{"compound": "low-density a-InGaZnO₄ model with ρ = 5.53 g·cm⁻³", "system": "Zn atom (bonded to 3 O and 1 H; to 4 O without the defect; 1.78 Å from the defect) at an O vacancy holding one H (charge -1; as H on metal; the missing O was bonded to 2 In, 1 Ga and 1 Zn; nearest metals Zn at 1.9 Å, Ga at 2.0 Å, In at 2.6 Å, In at 2.8 Å and Ga at 3.2 Å)", "method": "DFT-r2SCAN", "remark": "not checked against measurements; a learned potential made the glass; metals trap two of the electrons, and in HSE06 such forms are almost never as stable as charge +1; without the cell's charged background, about 0.2 eV higher per unit of positive charge; with the core hole its sign may differ", "ΔEB(Zn 1s, initial state) with respect to the pristine-film Zn average [eV]": 0.87, "initial-state ΔBE(Zn 1s) vs. the same atom without the defect [eV]": 0.84}
{"compound": "the reaction CH3CCH* → CH3CC* + H* on Ru(10-15)", "method": "r2SCAN+rVV10//rev-vdW-DF2", "remark": "not checked against measurements", "reaction energy with each species adsorbed separately [eV]": -0.58}
{"compound": "TaCl₅ adsorbed on H-terminated Ge(100)-(2×1) with one H per dimer atom", "system": "molecular adsorption, coverage 0.78 nm⁻²", "method": "r2SCAN+rVV10", "net QTAIM charge of the adsorbate [e]": -0.17, "adsorbate-induced shift of the vacuum level [eV]": 0.42}
{"compound": "reaction Ir(EtCp)(cod)* → Ir(cyclo[CH2CH2CHCHCH2CHCHCH])(EtCp)* + H* on Al/Ir-terminated IrAl(110) precovered with 4.5 Al per nm²", "system": "1.79 nm² cell, cod: 1,5-cyclooctadiene", "method": "optB88-vdW//rev-vdW-DF2", "remark": "the same calculation in rev-vdW-DF2 missed its lab check on clean surfaces' barriers; it binds differently on the clean surface", "ΔEa,app (covered − clean), with gas-phase reference states [eV]": -1.55}
{"compound": "substrate-free HfO₂ film 3 cation layers thick, cut parallel to the (210) plane of the antipolar Pbca crystal", "system": "pristine surface, indexed using lattice parameters 10.0, 5.2 and 5.0 Å", "method": "r2SCAN+rVV10", "remark": "not checked against measurements; it may have no barrier to the lower form; only metastable", "surface energy σ (mean of both faces) [J m-2]": 2.27, "ΔE vs. bulk monoclinic (P21/c) [meV per cation]": 1740.2, "energy relative to the most stable structure found for this film [meV per cation]": 222, "absolute difference in E_vac between the top and bottom surfaces [eV]": 0.03}
{"compound": "LaRh₆Ge₄", "space_group": "P6̄m2, no. 187", "system": "r2SCAN-relaxed structure", "method": "DFT-HSE06", "ρ₀λ product along a (constant mean free path approximation) [×10⁻¹⁶ Ω m²]": 29.9, "ρ₀λ product along c (constant mean free path approximation) [×10⁻¹⁶ Ω m²]": 17.4, "ρλ (constant λ, from direction-averaged σ) [×10⁻¹⁶ Ω m²]": 24.1}
{"compound": "Al_2 on clean distorted-cubic TaN(100)", "system": "most stable configuration found, no reaction with the surface", "method": "DFT-PBEsol", "remark": "the same calculation in r2SCAN+rVV10 missed its lab check; a soft, vacancy-free slab, unlike the real crystal", "energy released per atom when isolated adatoms aggregate into the cluster (positive if exothermic) [eV]": 0.23, "E_(N−1) + E1 − EN (adsorbed clusters and isolated adatom) [eV]": 0.46, "E_form per atom (vs. bulk metal) [eV]": 0.22, "average binding energy per atom of the supported cluster, free-atom reference (positive = bound) [eV]": 3.59}
{"compound": "monolayer MoS₂ with an adsorbed Sn_5 cluster", "system": "prior to any reaction with the substrate", "method": "r2SCAN+rVV10", "remark": "this method missed its lab check", "energy of the heaped or upright form less the flat-lying form [eV]": -0.66}
{"compound": "amorphous SiO₂ surface bearing 4.1 OH groups per nm²", "system": "full inhibitor layer of ethanol (bound by EtOH + OH* → C2H5O* + H2O), 3.4 molecules per nm² in a 1.45 nm² surface cell", "method": "rev-vdW-DF2//r2SCAN+rVV10", "remark": "r2SCAN+rVV10 missed its lab check on layers' densities and losses; one patch of a glass that a learned potential made; the slab has a lower form; this layer may not form", "mean reaction energy, ΔE_rxn, per molecule [eV]": -0.10, "reaction energy of putting back the most weakly held molecule [eV]": 0.00}
{"compound": "amorphous 2:1:1 indium-gallium-zinc oxide", "system": "O atom (neighbours Ga at 1.90 Å (which has 4 O), In at 2.12 Å (5 O), In at 2.29 Å (6 O), In at 2.32 Å (5 O)), defect-free, melt-quenched sample 5", "method": "r2SCAN ΔSCF", "remark": "not checked against measurements; a learned potential made the glass", "O 1s chemical shift in binding energy, referenced to the average of all O sites in the defect-free film [eV]": 0.35}
{"compound": "Pt", "system": "Al_Pt defect", "method": "DFT-PBEsol", "remark": "this method missed its lab check", "one third of the trace of the isotropic elastic dipole tensor, Tr(P)/3 (positive if the defect expands the lattice) [eV]": -3.0}
{"compound": "layer of I adatoms on the Si-terminated C49-TiSi₂(021) surface (a < c < b setting)", "system": "surface cell area 1.36 nm²", "method": "rev-vdW-DF2", "remark": "not checked against measurements; the surface itself rearranges", "average formation energy per adsorbate with respect to I2 gas, 8.8 adsorbates/nm² [eV]": -1.07}
{"compound": "Rh", "space_group": "Fm3̄m, no. 225", "system": "neutral V_Rh defect", "method": "RPBE on r2SCAN geometries", "remark": "not checked against measurements", "energy of formation [eV]": 1.76}
{"compound": "the gas-phase ligand exchange CuI + SiH2Cl2 → CuCl + SiH2ClI", "method": "ωB97M-V//ωB97X-D3(BJ)", "remark": "not checked against measurements", "enthalpy of reaction at 298 K [kJ/mol]": 59.9, "ΔGr at 1 bar and 100 °C [kJ/mol]": 57.2, "ΔGr at 1 bar and 200 °C [kJ/mol]": 56.5, "ΔGr at 1 bar and 300 °C [kJ/mol]": 55.8, "ΔGr at 1 bar and 400 °C [kJ/mol]": 55.1}
{"compound": "amorphous 2:2:1 indium-gallium-zinc oxide", "system": "Ga atom (bonded to 4 O; 2.29 Å from the defect) at interstitial H (charge -1; as a hydroxyl; nearest metals Ga at 2.3 Å, In at 2.6 Å, In at 2.7 Å, Ga at 2.7 Å and In at 2.9 Å)", "method": "HSE06 on r2SCAN geometries", "remark": "such values missed their lab check; a learned potential made the glass; the structure isn't a minimum in HSE06; metals trap two of the electrons, and in HSE06 such forms are almost never as stable as charge +1", "⁷¹Ga quadrupolar coupling constant C_Q [MHz]": -9.0}
{"compound": "Cu(111) (clean surface)", "system": "O atom (bonded to S, and to 2 Cu of the surface) of intact adsorbed SO2, 1.14 nm⁻² coverage", "method": "PBEsol ΔSCF on r2SCAN+rVV10 geometries", "remark": "not checked against measurements", "O 1s XPS chemical shift referenced to O bonded to S in the free SO₂ molecule after addition of the adsorbate-free surface's work function [eV]": -4.51}